gas-phase dissociative electron attachment e⁻ + ZnMe(GeH3) → Zn(GeH3)⁻ + CH3 by ωB97M-V//ωB97X-D3(BJ) (remark: not checked against measurements) -> thermochemical threshold energy at 0 K 1.51 eV
gas-phase reaction SnMe3(OMe) → SnMe2(OMe) + Me by ωB97M-V//PBE0-D3(BJ) -> bond dissociation enthalpy at 298 K 288.8 kJ/mol, Gibbs energy of reaction at 298 K and 1 bar 241 kJ/mol, Gibbs energy of reaction at 500 K and 1 bar 207 kJ/mol, Gibbs energy of reaction at 700 K and 1 bar 174 kJ/mol